Relaxed structures from a DFT study of interstitial He at the 90° Shockley partial in Si (Fd-3m)

They can include metastable forms and reference structures, such as a clean host or a free molecule. Learned potentials proposed many of the starting structures, and made any amorphous part.

The defect in the dipole's cell (HeSi576), relaxed in r2SCAN:
577
Lattice="18.8602 -18.9094 0.0129 21.0645 18.9094 -0.0214 0 0 15.3992" pbc="T T T"
Si 19.641 -16.15 0.018
Si 21.829 -15.349 0.019
Si 15.075 -12.993 0.015
Si 21.739 -12.992 0.014
Si 17.295 -12.2 0.017
Si 23.924 -12.164 0.013
Si 10.552 -9.859 0.016
Si 17.263 -9.835 0.013
Si 23.898 -9.823 0.009
Si 19.488 -9.053 0.012
Si 19.517 -6.693 0.013
Si 26.125 -6.704 0.002
Si 8.258 -5.882 0.01
Si 15.071 -5.894 0.006
Si 21.744 -5.907 0.01
Si 28.34 -5.942 0.026
Si 28.382 -3.598 0.036
Si 15.168 -3.528 0.005
Si 21.846 -3.548 0.011
Si 3.678 -2.757 0.019
Si 17.442 -2.755 0.006
Si 24.08 -2.764 0.005
Si 17.739 -0.406 0.014
Si 1.08 0.396 0.029
Si 19.977 0.398 -0.004
Si 20.262 2.748 0.006
Si 34.027 2.71 0.018
Si 7.34 2.79 0.001
Si 13.745 2.894 0.017
Si 22.513 3.542 0.005
Si 15.955 3.606 0.007
Si 36.233 3.552 0.006
Si 29.367 5.84 0.024
Si 16.017 5.941 0.01
Si 22.62 5.901 0.004
Si 18.227 6.711 0.003
Si 24.865 6.677 0.006
Si 31.615 6.651 -0.001
Si 24.894 9.044 0.003
Si 11.644 9.06 -0.009
Si 18.248 9.057 0.005
Si 13.849 9.825 0.026
Si 20.456 9.849 -0.002
Si 27.128 9.83 0.014
Si 20.42 12.205 -0.004
Si 27.102 12.206 0.001
Si 16.018 12.943 -0.012
Si 22.629 12.995 -0.005
Si 22.534 15.354 -0.008
Si 18.101 16.135 -0.012
Si 3.346 -0.398 0.08
Si 7.629 0.427 0.071
Si 29.344 3.449 0.051
Si 13.825 12.158 0.059
Si 30.592 -2.848 0.153
Si 13.349 0.613 0.263
Si 31.132 -0.6 0.653
Si 11.136 0.616 1.254
Si 33.335 -0.6 1.659
Si 11.719 -3.423 1.806
Si 10.58 2.867 1.76
Si 16.328 -16.145 1.943
Si 18.528 -15.344 1.945
Si 18.425 -12.988 1.939
Si 25.025 -12.961 1.923
Si 13.899 -12.252 1.938
Si 20.632 -12.198 1.937
Si 13.894 -9.86 1.93
Si 20.598 -9.843 1.934
Si 27.187 -9.822 1.908
Si 16.133 -9.061 1.94
Si 29.406 -9.1 1.928
Si 9.431 -9.039 1.943
Si 22.806 -9.045 1.935
Si 29.401 -6.782 1.936
Si 16.166 -6.685 1.942
Si 22.833 -6.695 1.934
Si 9.435 -6.634 1.93
Si 18.413 -5.907 1.939
Si 25.048 -5.915 1.928
Si 11.687 -5.821 1.869
Si 25.137 -3.563 1.931
Si 4.832 -3.534 1.948
Si 18.516 -3.544 1.942
Si 33.743 -2.891 1.926
Si 20.766 -2.753 1.933
Si 14.057 -2.7 1.909
Si 21.04 -0.401 1.917
Si 27.605 -0.437 1.891
Si 23.31 0.387 1.87
Si 37.706 0.403 1.913
Si 23.617 2.737 1.921
Si 4.076 2.76 1.934
Si 16.968 2.756 1.937
Si 32.736 3.388 1.931
Si 19.195 3.547 1.934
Si 25.91 3.488 1.924
Si 6.227 3.606 1.905
Si 12.713 3.73 1.921
Si 32.723 5.804 1.92
Si 19.299 5.902 1.929
Si 25.99 5.867 1.921
Si 12.736 6.037 1.931
Si 14.951 6.739 1.935
Si 21.523 6.697 1.928
Si 8.343 6.765 1.863
Si 28.266 9.033 1.939
Si 14.954 9.067 1.946
Si 21.555 9.057 1.926
Si 17.153 9.849 1.929
Si 23.781 9.846 1.925
Si 17.115 12.193 1.927
Si 23.754 12.211 1.923
Si 19.307 12.989 1.922
Si 25.977 13.009 1.926
Si 19.208 15.34 1.914
Si 21.394 16.143 1.915
Si 21.078 18.502 1.925
Si 31.591 -6.008 2.02
Si 27.354 -2.794 1.961
Si 7.056 -2.706 1.956
Si 14.53 -0.372 2.01
Si 4.478 0.413 2
Si 16.747 0.402 1.962
Si 30.387 2.649 2.032
Si 28.251 6.634 1.961
Si 31.569 -3.682 2.087
Si 6.791 -0.34 2.107
Si 29.804 0.34 2.32
Si 11.234 -0.341 3.462
Si 34.248 0.338 3.677
Si 9.469 3.682 3.695
Si 26.09 -9.072 3.84
Si 12.776 -9.03 3.846
Si 12.792 -6.63 3.825
Si 10.658 -2.648 3.754
Si 24.292 -0.407 3.828
Si 36.562 -0.416 3.783
Si 1.101 0.404 3.845
Si 26.51 0.366 3.782
Si 33.988 2.705 3.828
Si 13.686 2.782 3.827
Si 22.522 3.539 3.847
Si 36.212 3.533 3.836
Si 22.629 5.904 3.848
Si 9.451 6.006 3.765
Si 24.877 6.683 3.844
Si 24.91 9.059 3.845
Si 20.411 12.195 3.847
Si 27.145 12.254 3.847
Si 22.618 12.985 3.845
Si 22.516 15.342 3.84
Si 18.104 16.147 3.837
Si 19.649 -16.146 3.869
Si 21.834 -15.343 3.87
Si 15.066 -13.01 3.858
Si 21.735 -12.993 3.862
Si 17.29 -12.213 3.861
Si 23.927 -12.196 3.858
Si 10.548 -9.869 3.863
Si 23.891 -9.853 3.856
Si 17.263 -9.848 3.859
Si 19.488 -9.061 3.858
Si 19.521 -6.701 3.857
Si 26.093 -6.746 3.852
Si 28.308 -6.045 3.856
Si 15.054 -5.869 3.864
Si 21.745 -5.907 3.857
Si 8.321 -5.802 3.864
Si 28.33 -3.738 3.866
Si 21.847 -3.552 3.853
Si 34.813 -3.608 3.878
Si 15.126 -3.492 3.87
Si 8.309 -3.387 3.854
Si 3.653 -2.766 3.864
Si 24.073 -2.762 3.851
Si 17.42 -2.742 3.868
Si 3.333 -0.406 3.87
Si 17.721 -0.393 3.923
Si 13.431 0.426 3.901
Si 19.992 0.396 3.875
Si 20.271 2.748 3.856
Si 26.986 2.695 3.879
Si 7.296 2.892 3.856
Si 15.903 3.554 3.858
Si 29.357 5.822 3.915
Si 15.994 5.906 3.859
Si 31.609 6.635 3.854
Si 18.209 6.689 3.853
Si 11.644 6.771 3.853
Si 18.237 9.04 3.85
Si 11.64 9.09 3.86
Si 13.856 9.818 3.878
Si 20.445 9.839 3.851
Si 27.149 9.862 3.855
Si 13.839 12.142 3.909
Si 16.017 12.958 3.861
Si 30.461 -2.869 4.025
Si 29.324 3.422 3.979
Si 7.703 0.602 4.123
Si 29.904 -0.618 4.53
Si 9.907 0.607 5.124
Si 27.692 -0.618 5.526
Si 10.446 2.85 5.628
Si 11.709 -3.433 5.739
Si 33.41 -0.429 5.714
Si 37.694 0.395 5.703
Si 8.358 6.746 5.714
Si 21.1 18.51 5.742
Si 16.301 -16.154 5.785
Si 18.509 -15.357 5.791
Si 18.414 -12.998 5.789
Si 25.024 -12.946 5.796
Si 13.942 -12.205 5.783
Si 20.623 -12.208 5.788
Si 20.588 -9.853 5.786
Si 13.915 -9.829 5.77
Si 27.195 -9.831 5.76
Si 22.796 -9.062 5.78
Si 29.401 -9.068 5.795
Si 9.429 -9.046 5.789
Si 16.151 -9.047 5.781
Si 16.18 -6.68 5.778
Si 22.816 -6.715 5.783
Si 29.397 -6.746 5.803
Si 9.433 -6.645 5.785
Si 31.6 -6 5.844
Si 18.425 -5.905 5.781
Si 25.027 -5.946 5.777
Si 11.68 -5.83 5.763
Si 4.816 -3.55 5.779
Si 25.088 -3.611 5.78
Si 18.531 -3.547 5.78
Si 27.297 -2.901 5.77
Si 20.781 -2.752 5.781
Si 33.701 -2.792 5.783
Si 7.026 -2.708 5.77
Si 14.017 -2.694 5.818
Si 21.062 -0.402 5.792
Si 4.317 0.407 5.821
Si 16.588 0.408 5.847
Si 23.301 0.402 5.775
Si 4.081 2.772 5.782
Si 16.954 2.75 5.785
Si 23.6 2.752 5.781
Si 19.189 3.54 5.778
Si 25.875 3.526 5.781
Si 32.859 3.509 5.786
Si 6.237 3.629 5.8
Si 12.66 3.583 5.754
Si 12.705 5.927 5.762
Si 19.296 5.899 5.777
Si 25.974 5.893 5.779
Si 32.785 5.882 5.774
Si 14.917 6.696 5.784
Si 21.524 6.689 5.774
Si 28.23 6.665 5.809
Si 14.937 9.036 5.799
Si 21.555 9.049 5.773
Si 28.258 9.051 5.786
Si 17.144 9.818 5.776
Si 23.78 9.834 5.771
Si 17.119 12.16 5.772
Si 23.749 12.199 5.767
Si 19.304 12.988 5.771
Si 25.97 12.995 5.769
Si 19.212 15.346 5.765
Si 21.401 16.146 5.766
Si 31.576 -3.677 5.898
Si 6.526 -0.374 5.883
Si 14.265 -0.333 5.947
Si 30.636 2.679 5.887
Si 31.225 0.37 6.178
Si 9.814 -0.373 7.309
Si 26.775 0.329 7.541
Si 10.407 -2.68 7.596
Si 24.452 -0.412 7.642
Si 34.515 0.372 7.601
Si 9.465 3.674 7.587
Si 9.443 5.997 7.641
Si 19.643 -16.15 7.716
Si 21.83 -15.349 7.718
Si 15.074 -12.994 7.713
Si 21.739 -12.991 7.713
Si 17.295 -12.201 7.715
Si 23.924 -12.163 7.712
Si 10.55 -9.862 7.715
Si 17.263 -9.836 7.712
Si 23.899 -9.821 7.708
Si 12.786 -9.05 7.697
Si 19.489 -9.052 7.711
Si 26.107 -9.041 7.685
Si 12.814 -6.665 7.674
Si 19.519 -6.691 7.711
Si 26.127 -6.701 7.701
Si 8.258 -5.881 7.709
Si 15.07 -5.895 7.705
Si 21.747 -5.903 7.709
Si 28.34 -5.935 7.723
Si 28.384 -3.59 7.732
Si 34.805 -3.631 7.684
Si 8.184 -3.509 7.698
Si 15.168 -3.529 7.704
Si 21.852 -3.544 7.71
Si 3.678 -2.757 7.719
Si 17.441 -2.755 7.705
Si 24.087 -2.755 7.702
Si 17.738 -0.406 7.714
Si 36.724 -0.41 7.662
Si 1.081 0.396 7.728
Si 19.977 0.398 7.696
Si 20.26 2.748 7.706
Si 27.026 2.691 7.666
Si 34.02 2.708 7.712
Si 7.341 2.79 7.701
Si 13.745 2.894 7.717
Si 29.335 3.431 7.744
Si 22.509 3.543 7.706
Si 15.954 3.606 7.707
Si 36.228 3.55 7.702
Si 29.364 5.83 7.72
Si 16.017 5.941 7.709
Si 22.618 5.902 7.704
Si 31.611 6.646 7.698
Si 11.648 6.737 7.682
Si 18.227 6.711 7.703
Si 24.863 6.679 7.705
Si 24.892 9.047 7.702
Si 11.645 9.058 7.689
Si 18.248 9.058 7.705
Si 13.849 9.825 7.724
Si 20.456 9.85 7.698
Si 27.127 9.833 7.711
Si 20.42 12.205 7.696
Si 27.101 12.207 7.699
Si 16.019 12.943 7.688
Si 22.629 12.995 7.694
Si 22.534 15.354 7.692
Si 18.102 16.135 7.688
Si 3.346 -0.398 7.78
Si 7.629 0.427 7.771
Si 13.826 12.158 7.757
Si 30.595 -2.852 7.859
Si 13.349 0.613 7.963
Si 31.13 -0.607 8.367
Si 11.135 0.616 8.954
Si 33.337 -0.603 9.361
Si 11.719 -3.422 9.505
Si 10.579 2.867 9.46
Si 16.329 -16.145 9.638
Si 18.529 -15.344 9.642
Si 18.425 -12.988 9.637
Si 25.025 -12.962 9.622
Si 13.9 -12.252 9.636
Si 20.632 -12.198 9.636
Si 13.895 -9.859 9.629
Si 20.598 -9.842 9.633
Si 27.187 -9.823 9.606
Si 16.134 -9.06 9.638
Si 29.406 -9.102 9.624
Si 9.432 -9.037 9.641
Si 22.806 -9.044 9.634
Si 29.402 -6.785 9.629
Si 16.167 -6.684 9.641
Si 22.834 -6.694 9.632
Si 9.435 -6.633 9.629
Si 18.414 -5.907 9.637
Si 25.049 -5.913 9.626
Si 11.687 -5.82 9.568
Si 25.139 -3.561 9.629
Si 4.832 -3.534 9.648
Si 18.517 -3.543 9.64
Si 33.745 -2.894 9.628
Si 20.768 -2.752 9.631
Si 14.057 -2.699 9.608
Si 21.045 -0.4 9.614
Si 27.608 -0.431 9.587
Si 23.317 0.388 9.566
Si 37.708 0.404 9.613
Si 23.62 2.738 9.618
Si 4.076 2.76 9.633
Si 16.968 2.757 9.637
Si 32.738 3.388 9.627
Si 19.195 3.547 9.634
Si 25.912 3.494 9.608
Si 6.227 3.606 9.604
Si 12.713 3.729 9.621
Si 32.725 5.804 9.618
Si 19.299 5.902 9.629
Si 25.99 5.871 9.619
Si 12.736 6.036 9.631
Si 14.951 6.739 9.635
Si 21.523 6.697 9.629
Si 8.343 6.764 9.562
Si 28.267 9.037 9.634
Si 14.954 9.067 9.645
Si 21.555 9.057 9.627
Si 17.153 9.849 9.629
Si 23.781 9.846 9.626
Si 17.116 12.192 9.627
Si 23.754 12.211 9.623
Si 19.308 12.989 9.622
Si 25.977 13.009 9.626
Si 19.209 15.34 9.614
Si 21.394 16.143 9.615
Si 21.079 18.502 9.625
Si 31.592 -6.012 9.72
Si 27.356 -2.79 9.659
Si 7.056 -2.706 9.656
Si 14.53 -0.372 9.709
Si 4.478 0.413 9.7
Si 16.748 0.403 9.661
Si 30.39 2.645 9.728
Si 28.251 6.64 9.653
Si 31.573 -3.688 9.79
Si 6.791 -0.34 9.806
Si 29.802 0.336 10.036
Si 11.234 -0.341 11.162
Si 34.25 0.339 11.378
Si 9.469 3.682 11.395
Si 26.089 -9.075 11.538
Si 12.781 -9.024 11.545
Si 26.091 -6.749 11.55
Si 12.794 -6.626 11.524
Si 28.308 -6.055 11.55
Si 24.073 -2.761 11.548
Si 10.658 -2.647 11.453
Si 24.295 -0.405 11.526
Si 36.563 -0.416 11.483
Si 1.102 0.404 11.545
Si 26.514 0.369 11.48
Si 33.997 2.708 11.522
Si 13.687 2.783 11.527
Si 22.527 3.538 11.547
Si 36.218 3.535 11.532
Si 22.631 5.903 11.548
Si 9.451 6.006 11.464
Si 24.879 6.682 11.545
Si 24.911 9.059 11.545
Si 20.412 12.195 11.547
Si 27.145 12.254 11.546
Si 22.619 12.985 11.546
Si 22.517 15.341 11.54
Si 18.105 16.147 11.537
Si 19.648 -16.147 11.568
Si 21.833 -15.343 11.569
Si 15.068 -13.008 11.556
Si 21.735 -12.994 11.562
Si 17.291 -12.212 11.56
Si 23.927 -12.197 11.557
Si 10.553 -9.86 11.561
Si 23.889 -9.855 11.555
Si 17.264 -9.847 11.558
Si 19.489 -9.061 11.557
Si 19.52 -6.701 11.556
Si 15.056 -5.866 11.563
Si 21.744 -5.907 11.556
Si 8.322 -5.802 11.563
Si 28.332 -3.751 11.557
Si 21.847 -3.551 11.552
Si 34.814 -3.609 11.579
Si 15.128 -3.49 11.569
Si 8.309 -3.387 11.553
Si 3.653 -2.767 11.564
Si 17.422 -2.741 11.567
Si 3.334 -0.406 11.569
Si 17.724 -0.392 11.622
Si 13.431 0.426 11.601
Si 19.995 0.397 11.573
Si 20.275 2.748 11.556
Si 26.993 2.713 11.559
Si 7.295 2.892 11.556
Si 15.903 3.555 11.557
Si 29.366 5.848 11.605
Si 15.994 5.907 11.559
Si 31.619 6.648 11.551
Si 18.209 6.689 11.553
Si 11.644 6.771 11.552
Si 18.237 9.039 11.55
Si 11.639 9.09 11.559
Si 13.856 9.816 11.578
Si 20.445 9.839 11.551
Si 27.15 9.862 11.554
Si 13.84 12.138 11.61
Si 16.018 12.957 11.562
Si 30.464 -2.878 11.728
Si 29.347 3.463 11.662
Si 7.703 0.602 11.823
Si 29.884 -0.64 12.245
Si 9.907 0.607 12.823
Si 27.647 -0.695 13.225
Si 10.446 2.851 13.328
Si 11.71 -3.432 13.438
Si 33.402 -0.428 13.409
Si 37.695 0.396 13.403
Si 8.357 6.745 13.414
Si 21.101 18.51 13.441
Si 16.301 -16.154 13.485
Si 18.509 -15.357 13.491
Si 18.413 -12.999 13.489
Si 25.023 -12.946 13.496
Si 13.95 -12.195 13.482
Si 20.622 -12.211 13.488
Si 20.584 -9.857 13.486
Si 13.92 -9.821 13.469
Si 27.194 -9.832 13.46
Si 22.792 -9.069 13.48
Si 29.4 -9.069 13.494
Si 9.431 -9.044 13.489
Si 16.155 -9.043 13.481
Si 16.182 -6.677 13.478
Si 22.808 -6.725 13.482
Si 29.396 -6.748 13.502
Si 9.434 -6.643 13.485
Si 25.017 -5.963 13.476
Si 31.601 -6.005 13.544
Si 18.426 -5.904 13.481
Si 11.681 -5.829 13.463
Si 4.817 -3.551 13.479
Si 25.065 -3.632 13.479
Si 18.532 -3.546 13.479
Si 27.278 -2.96 13.467
Si 20.782 -2.752 13.48
Si 33.699 -2.791 13.482
Si 7.026 -2.709 13.47
Si 14.018 -2.694 13.518
Si 21.064 -0.402 13.491
Si 4.317 0.407 13.521
Si 16.589 0.408 13.545
Si 23.302 0.4 13.475
He 28.459 1.6 13.475
Si 23.608 2.75 13.481
Si 4.08 2.771 13.482
Si 16.956 2.75 13.485
Si 19.191 3.539 13.477
Si 25.885 3.522 13.482
Si 32.897 3.531 13.485
Si 6.236 3.628 13.5
Si 12.659 3.583 13.454
Si 12.704 5.928 13.462
Si 19.297 5.899 13.477
Si 25.979 5.89 13.48
Si 32.796 5.9 13.473
Si 14.916 6.696 13.485
Si 21.525 6.688 13.473
Si 28.233 6.669 13.508
Si 14.937 9.035 13.499
Si 21.556 9.048 13.473
Si 28.259 9.053 13.486
Si 17.144 9.817 13.476
Si 23.781 9.833 13.472
Si 17.119 12.159 13.472
Si 23.749 12.199 13.468
Si 19.304 12.988 13.47
Si 25.97 12.994 13.469
Si 19.213 15.345 13.465
Si 21.401 16.146 13.466
Si 31.577 -3.683 13.599
Si 6.526 -0.374 13.583
Si 14.266 -0.333 13.646
Si 30.685 2.73 13.583
Si 31.221 0.391 13.865
Si 9.814 -0.373 15.009
Si 26.752 0.301 15.248
Si 10.407 -2.68 15.296
Si 24.437 -0.422 15.348
Si 34.512 0.373 15.296
Si 9.465 3.675 15.287
Si 9.443 5.997 15.341
Si 12.788 -9.048 15.397
Si 26.106 -9.043 15.386
Si 12.815 -6.663 15.374
Si 34.804 -3.63 15.383
Si 8.184 -3.509 15.398
Si 36.721 -0.41 15.36
Si 27.02 2.684 15.385
Si 11.647 6.738 15.382
